Task: estimate the PET-MAD-S 1.6 (machine-learned potential) result for the Pb2SSe(11-20) surface [R3m, No. 160] (t_film = 4.2 Å).
Answer: surface energy 0.22 J/m²

Q: What does r2SCAN+rVV10 give for the (100) surface of Ti2PtNiSi2 [Pmn21] (7.4 Å film) (remark: doubtful: it includes the strain energy of another functional's geometry)?
A: The surface energy is 2.81 J/m².

Q: What does PET-MAD-S 1.6 (machine-learned potential) give for the InBr(010) surface [Cmcm, No. 63] (t_film = 18.1 Å)?
A: The surface energy is 0.09 J/m².

Task: estimate the GGA-PBE result for the AlGa2P2As(010) surface [Imm2, No. 44] (t_film = 7.8 Å) (remark: doubtful: it includes the strain energy of another functional's geometry).
Answer: surface energy 0.72 J/m²

Task: estimate the GGA-PBEsol result for the Ta2HfC3(10-10) surface [P-3m1, No. 164] (t_film = 11.0 Å).
Answer: surface energy 4.06 J/m²

Task: estimate the PET-OMat-S (machine-learned potential) result for the PtMn3(10-10) surface [P63/mmc, No. 194] (t_film = 8.9 Å).
Answer: surface energy 2.30 J/m²

Q: What does GGA-PBEsol give for the MoTaC2(11-20) surface [P-6m2, No. 187] (t_film = 7.4 Å)?
A: The surface energy is 3.31 J/m².

Q: What does GGA-PBE give for the tetragonal WSi2(001) surface [I4/mmm, No. 139] (t_film = 15.6 Å) (remark: doubtful: it includes the strain energy of another functional's geometry)?
A: The surface energy is 2.52 J/m².

Q: What does MACE-MPA-0 (machine-learned potential) give for the Fe2CaP2(101) surface [I4/mmm, No. 139] (t_film = 3.6 Å)?
A: The surface energy is 1.63 J/m².

Task: estimate the GGA-PBE result for the VTa2C3(010) surface [Immm, No. 71] (t_film = 8.7 Å) (remark: doubtful: it includes the strain energy of another functional's geometry).
Answer: surface energy 1.45 J/m²

Q: What does PET-MAD-S 1.6 (machine-learned potential) give for the B2 AuLu(110) surface (t_film = 5.0 Å)?
A: The surface energy is 1.27 J/m².

Q: What does SevenNet-l3i5 (machine-learned potential) give for the RuMo(11-20) surface [P-6m2, No. 187] (t_film = 6.9 Å)?
A: The surface energy is 2.64 J/m².

Q: What does GGA-PBE give for the (11-20) surface of CuPt-ordered Ga2AsSb [R3m] (6.4 Å film)?
A: The surface energy is 0.49 J/m².

Q: What does r2SCAN meta-GGA give for the (001) surface of rock-salt ScSe [Fm-3m] (5.4 Å film) (remark: doubtful: it includes the strain energy of another functional's geometry)?
A: The surface energy is 0.28 J/m².

Task: estimate the DFT-LDA result for the (010) surface of YScInN3 [Imm2] (9.4 Å film) (remark: doubtful: it includes the strain energy of another functional's geometry).
Answer: surface energy 1.19 J/m²

Q: What does r2SCAN meta-GGA give for the AlGa4N3P2(11-20) surface [R3m, No. 160] (t_film = 5.1 Å) (remark: doubtful: it includes the strain energy of another functional's geometry)?
A: The surface energy is 0.91 J/m².

Task: estimate the revPBE+D3(BJ) result for a (10-10) slab of greenockite (CdS) (t_film = 14.3 Å) (remark: doubtful: it includes the strain energy of another functional's geometry).
Answer: surface energy 0.61 J/m²

Task: estimate the GGA-PBEsol result for the CsCl-type PdAl(110) surface (t_film = 4.3 Å).
Answer: surface energy 1.43 J/m²

Task: estimate the BLYP result for the beta-WP2(010) surface (t_film = 22.3 Å).
Answer: surface energy 0.96 J/m²

Task: estimate the GGA-PBEsol result for the TiGeSi(110) surface [F222, No. 22] (t_film = 4.2 Å).
Answer: surface energy 1.94 J/m²

Q: What does GGA-PBE give for the Hg3Cd2Se2Te3(010) surface [Cm, No. 8] (t_film = 6.9 Å)?
A: The surface energy is 0.17 J/m².

Q: What does GGA-PBEsol give for the (010) surface of HfTiSiGe [Pm] (16.5 Å film)?
A: The surface energy is 1.86 J/m².

Task: estimate the MACE-MPA-0 (machine-learned potential) result for the (100) surface of SrSnP [P4/nmm] (10.8 Å film).
Answer: surface energy 0.65 J/m²

Task: estimate the PET-OMat-S (machine-learned potential) result for the (001) surface of AgCuSn [I4/mmm] (12.6 Å film).
Answer: surface energy 0.46 J/m²